Computed values

crystal & system & method & remark & m_spin(coated FM slab) − m_spin(uncoated FM slab) [μB per molecule] \\
\hline
pristine Ni(111) & ordered monolayer of the phosphonic acid C8H19O3P (R-PO(OH)2 → RPO3H* + ½ H2, R = octyl), 4.81 molecules per nm², 1 per cell & BEEF-vdW on rev-vdW-DF2 geometries & not checked against measurements; uncertain by about 0.2 μB & 0.2 \\
bare Co(0001) & ordered monolayer of the alcohol C18H38O (R-OH → RO* + ½ H2, R = octadecyl), 5.44 molecules per nm², 2 per cell & BEEF-vdW on rev-vdW-DF2 geometries & not checked against measurements; uncertain by about 0.2 μB & 0.0 \\